## Cu substituting for Al at the Σ3 (112)[1-10] symmetric tilt grain boundary in CsCl-type NiAl, one solute atom per 0.80 nm²
PBEsol results
remark: not checked against measurements
minimum segregation energy over all sites, relative to a substitutional site in bulk NiAl (negative if bound): -0.33 eV